{"compound": "Se_N substitutional at a three-Ga-backed N dangling-bond site near the Al2SiO5/GaN(0001) interface", "system": "1.2 Å into the GaN from interface 2, the N face, (000-1), of GaN against Al2SiO5", "method": "HISS", "remark": "one site in one model; includes a wider rearrangement of the stack; not checked against measurements", "passivation reaction energy (negative if exothermic) exchanging atoms with trigonal Se and N2 molecules (Fermi level at mid-gap of GaN) [eV]": -1.39}